DFT results

Calculations on the (010) surface of Nb2Co3Cu (Ama2) (12.3 Å film) with DFT (PBEsol) yield a magnetic moment of 0.1 μB/atom. With DFT (PBEsol), we obtain for the (100) surface of UOS (P4/nmm) (5.6 Å film) a magnetic moment of 0.7 μB/atom. Calculations on a (1 1 0)-oriented surface of GaMnMg2N4 (Pmn21) (thickness t = 8.5 Å) with r2SCAN meta-GGA yield a magnetic moment of 0.2 μB/atom. With HSE06 hybrid DFT, we obtain for the (010) surface of AgCoF4 (Cmmm) (14.5 Å film) (remark: not the ground state) a magnetic moment of 0.7 μB/atom. Calculations on Ga3MnY2 (P63/mmc) with HSEsol yield a magnetic moment of 0.6 μB/atom. With HSE06 hybrid DFT, we obtain for the (10-10) surface of Mn2AlO6 (P-31m) (4.1 Å film) a magnetic moment of 0.6 μB/atom. Calculations on Pt2Fe4Pd (Cm) with r2SCAN meta-GGA yield a magnetic moment of 1.9 μB/atom. With r2SCAN meta-GGA, we obtain for the (10-10) surface of Hf2Mn3Ga (P63/mmc) (8.5 Å film) a magnetic moment of 1.4 μB/atom. With r2SCAN meta-GGA, we obtain for a (1 0 0)-oriented surface of VAgRb2Se4 (Fddd) (thickness t = 4.4 Å) a magnetic moment of 0.2 μB/atom. Calculations on the (100) surface of FeIr2Pt (I-4m2) (7.6 Å film) with DFT (PBEsol) yield a magnetic moment of 0.9 μB/atom. Calculations on a slab cut parallel to the (10-10) plane of Ni5Mn (approximately 7 Å in thickness, {11-20}-oriented in the parent hexagonal frame, platinum in place of the outermost nickel) with DFT (PBEsol) yield a magnetic moment of 0.9 μB/atom. With PBEsol+SOC, we obtain for OsLiF6 (R-3) a magnetic moment of 0.4 μB/atom. Calculations on Fe3Ta (Pm-3m) with OFR2 yield a magnetic moment of 0.8 μB/atom. With r2SCAN meta-GGA, we obtain for a (0001)-oriented surface of neptunium triiodide (NpI3) (P63/m) (thickness t = 6.8 Å) (remark: not the ground state) a magnetic moment of 1.0 μB/atom. Calculations on a (1 1 0)-oriented surface of GaCoRhNb (F-43m) (thickness t = 4.3 Å) with HSE06 hybrid DFT yield a magnetic moment of 0.0 μB/atom. With BEEF-vdW, we obtain for a (0001)-oriented surface of Co2Ir2Ru (R-3m) (thickness t = 10.5 Å) a magnetic moment of 0.8 μB/atom. Calculations on the (001) surface of NbFeGe (Pnma) (10.5 Å film) with r²SCAN+rVV10 yield a magnetic moment of 0.9 μB/atom. With r2SCAN meta-GGA, we obtain for a (1 1 0)-oriented surface of Al3CoRh2 (P4/mmm) (thickness t = 8.3 Å) a magnetic moment of 0.1 μB/atom. Calculations on a (11-20)-oriented surface of MnLiKCl6 (P312) (thickness t = 12.5 Å) with DFT (PBEsol) yield a magnetic moment of 0.3 μB/atom. Calculations on a (1 0 1)-oriented surface of Ga5FeRu4 (P4/mmm) (thickness t = 11.7 Å) with DFT (PBEsol) yield a magnetic moment of 0.1 μB/atom. Calculations on a (1 1 0)-oriented surface of CoRh (P4mm) (thickness t = 3.7 Å) with DFT (PBEsol) yield a magnetic moment of 1.3 μB/atom. Calculations on a (1 0 0)-oriented surface of PtEuGe3 (I4mm) (thickness t = 6.7 Å) with DFT (PBEsol) yield a magnetic moment of 1.4 μB/atom. With PBEsol+SOC, we obtain for a (0 0 1)-oriented surface of InMoO4 (P21/c) (thickness t = 3.6 Å) a magnetic moment of 0.2 μB/atom. With r²SCAN+rVV10, we obtain for the (100) surface of BaCoSi (P4/nmm) (5.8 Å film) a magnetic moment of 0.0 μB/atom. With N12, we obtain for Ba4FeCuO4F4 (Cmmm) a magnetic moment of 0.2 μB/atom. With mBEEF, we obtain for a (0 0 1)-oriented surface of MnScGe (I4/mmm) (thickness t = 6.7 Å) a magnetic moment of 0.6 μB/atom. With DFT-LDA, we obtain for the (100) surface of Ni7Cu3 (C2/m) (12.3 Å film) a magnetic moment of 0.3 μB/atom. Calculations on a (1 0 0)-oriented surface of MnPdSrGe2 (I-4m2) (thickness t = 4.3 Å) with HSE06 hybrid DFT yield a magnetic moment of 0.8 μB/atom. Calculations on Ta2TiTe4 (C2/m) with DFT (PBEsol) yield a magnetic moment of 0.1 μB/atom. With DFT-LDA, we obtain for a 2D sheet of vanadium(III) chloride (VCl3) (P-31m) (1L) a magnetic moment of 0.5 μB/atom. Calculations on the (110) surface of inverse Heusler Mn2CoGa (F-43m) (4.0 Å film) with r2SCAN meta-GGA yield a magnetic moment of 2.4 μB/atom. With DFT (PBEsol), we obtain for PdNi4Cu2 (Cm) a magnetic moment of 0.3 μB/atom.